1. Ba-Sr-Pt compound Ba2Sr2Pt3 (C2/m, no. 12): r2SCAN meta-GGA absorption of a small sphere in water (400 to 700 nm) 17 μm²/μm³, absorption of a small sphere in water (700 to 1350 nm) 9.8 μm²/μm³
2. tungsten aluminum germanide WAl6Ge (Pm-3, no. 200): r2SCAN meta-GGA absorption of a small sphere in water (400 to 700 nm) 6.5 μm²/μm³, absorption of a small sphere in water (700 to 1350 nm) 2.2 μm²/μm³
3. Zr-Pd-Zn compound Zr3Pd3Zn2 (P63/mcm, no. 193): r2SCAN meta-GGA absorption of a small sphere in water (400 to 700 nm) 16 μm²/μm³, absorption of a small sphere in water (700 to 1350 nm) 4.9 μm²/μm³
4. Ta-Zn-Al compound TaZnAl (Amm2, no. 38): r2SCAN meta-GGA absorption of a small sphere in water (400 to 700 nm) 12 μm²/μm³, absorption of a small sphere in water (700 to 1350 nm) 4.2 μm²/μm³
5. MgRh5Zn4 (P4/mmm): r2SCAN meta-GGA absorption of a small sphere in water (400 to 700 nm) 21 μm²/μm³, absorption of a small sphere in water (700 to 1350 nm) 6.4 μm²/μm³
6. Ba-Mg-Zn-Ga compound BaMg2ZnGa (I4mm, no. 107): r2SCAN meta-GGA absorption of a small sphere in water (400 to 700 nm) 21 μm²/μm³, absorption of a small sphere in water (700 to 1350 nm) 5.6 μm²/μm³
7. Y-Ir-Al-Sn compound Y3IrAl3Sn2 (P-62m, no. 189): r2SCAN meta-GGA absorption of a small sphere in water (400 to 700 nm) 10 μm²/μm³, absorption of a small sphere in water (700 to 1350 nm) 3.3 μm²/μm³
8. palladium platinum silver boride PdPtAgB (R3m, no. 160): r2SCAN meta-GGA absorption of a small sphere in water (400 to 700 nm) 22 μm²/μm³, absorption of a small sphere in water (700 to 1350 nm) 5.2 μm²/μm³
9. Ba6RhAu (C2/m): r2SCAN+rVV10 absorption of a small sphere in water (400 to 700 nm) 35 μm²/μm³, absorption of a small sphere in water (700 to 1350 nm) 8.8 μm²/μm³
10. Zr2CuAl8 (P4/mmm): r2SCAN meta-GGA absorption of a small sphere in water (400 to 700 nm) 13 μm²/μm³, absorption of a small sphere in water (700 to 1350 nm) 5.0 μm²/μm³
11. Ru-Nb-Ga compound Ru2NbGa (P4/mmm, no. 123): r2SCAN meta-GGA absorption of a small sphere in water (400 to 700 nm) 7.0 μm²/μm³, absorption of a small sphere in water (700 to 1350 nm) 2.6 μm²/μm³
12. Y-Pd-Zn compound YPd3Zn2 (P63/mmc, no. 194): r2SCAN meta-GGA absorption of a small sphere in water (400 to 700 nm) 26 μm²/μm³, absorption of a small sphere in water (700 to 1350 nm) 4.5 μm²/μm³
13. Sc-Co-Pd-In compound ScCoPdIn (F-43m, no. 216): r2SCAN meta-GGA absorption of a small sphere in water (400 to 700 nm) 20 μm²/μm³, absorption of a small sphere in water (700 to 1350 nm) 5.7 μm²/μm³
14. calcium aluminum germanide CaAl2Ge2 (P63/mmc, no. 194): r2SCAN meta-GGA absorption of a small sphere in water (400 to 700 nm) 4.7 μm²/μm³, absorption of a small sphere in water (700 to 1350 nm) 1.1 μm²/μm³
15. ScMgRh2 (Fm-3m): r2SCAN meta-GGA absorption of a small sphere in water (400 to 700 nm) 23 μm²/μm³, absorption of a small sphere in water (700 to 1350 nm) 5.6 μm²/μm³
16. Pd2PTe2 (P63/mmc, no. 194): r2SCAN+rVV10 absorption of a small sphere in water (400 to 700 nm) 18 μm²/μm³, absorption of a small sphere in water (700 to 1350 nm) 3.2 μm²/μm³
17. Zr2Pd5Pt (Pbam): r2SCAN meta-GGA absorption of a small sphere in water (400 to 700 nm) 6.9 μm²/μm³, absorption of a small sphere in water (700 to 1350 nm) 1.5 μm²/μm³
18. La6Pt2AsSe3 (C2/m): r2SCAN+rVV10 absorption of a small sphere in water (400 to 700 nm) 9.5 μm²/μm³, absorption of a small sphere in water (700 to 1350 nm) 15 μm²/μm³
19. Hf3Ru2Zn (P4/mmm): r2SCAN meta-GGA absorption of a small sphere in water (400 to 700 nm) 13 μm²/μm³, absorption of a small sphere in water (700 to 1350 nm) 3.3 μm²/μm³
20. CsCl-type YIr: r2SCAN meta-GGA absorption of a small sphere in water (400 to 700 nm) 25 μm²/μm³, absorption of a small sphere in water (700 to 1350 nm) 3.8 μm²/μm³
21. SrMg6Sn6 (Immm): r2SCAN meta-GGA absorption of a small sphere in water (400 to 700 nm) 11 μm²/μm³, absorption of a small sphere in water (700 to 1350 nm) 3.7 μm²/μm³
22. Ni-Cu-Ga compound Ni5CuGa6 (Cmmm, no. 65): r2SCAN meta-GGA absorption of a small sphere in water (400 to 700 nm) 20 μm²/μm³, absorption of a small sphere in water (700 to 1350 nm) 9.5 μm²/μm³
23. hafnium nickel arsenide Hf4Ni3As8 (P-4m2, no. 115): r2SCAN meta-GGA absorption of a small sphere in water (400 to 700 nm) 14 μm²/μm³, absorption of a small sphere in water (700 to 1350 nm) 4.2 μm²/μm³
24. ScFeCoB2 (I-4m2): r2SCAN meta-GGA absorption of a small sphere in water (400 to 700 nm) 15 μm²/μm³, absorption of a small sphere in water (700 to 1350 nm) 4.5 μm²/μm³
25. BaAg4In2 (I4/mcm): r2SCAN meta-GGA absorption of a small sphere in water (400 to 700 nm) 22 μm²/μm³, absorption of a small sphere in water (700 to 1350 nm) 7.4 μm²/μm³
26. Mg-Cu-Al compound Mg2Cu3Al (P63/mmc, no. 194): r2SCAN meta-GGA absorption of a small sphere in water (400 to 700 nm) 13 μm²/μm³, absorption of a small sphere in water (700 to 1350 nm) 3.7 μm²/μm³
27. LaYNiCu (Amm2): r2SCAN meta-GGA absorption of a small sphere in water (400 to 700 nm) 20 μm²/μm³, absorption of a small sphere in water (700 to 1350 nm) 6.2 μm²/μm³
28. scandium bismuth sulfide Sc4BiS2 (Cmcm, no. 63): r2SCAN meta-GGA absorption of a small sphere in water (400 to 700 nm) 22 μm²/μm³, absorption of a small sphere in water (700 to 1350 nm) 7.8 μm²/μm³
29. Ba-Ag compound BaAg (Pm-3m, no. 221): r2SCAN meta-GGA absorption of a small sphere in water (400 to 700 nm) 18 μm²/μm³, absorption of a small sphere in water (700 to 1350 nm) 19 μm²/μm³
30. Tm-Mg-Al compound Tm3Mg2Al2 (Cmmm, no. 65): r2SCAN meta-GGA absorption of a small sphere in water (400 to 700 nm) 20 μm²/μm³, absorption of a small sphere in water (700 to 1350 nm) 5.6 μm²/μm³
31. Hf-Nb-Ga compound HfNbGa2 (Amm2, no. 38): r2SCAN meta-GGA absorption of a small sphere in water (400 to 700 nm) 14 μm²/μm³, absorption of a small sphere in water (700 to 1350 nm) 5.6 μm²/μm³
32. Nb-Fe compound Nb3Fe (Pm-3n, no. 223): r2SCAN meta-GGA absorption of a small sphere in water (400 to 700 nm) 11 μm²/μm³, absorption of a small sphere in water (700 to 1350 nm) 2.3 μm²/μm³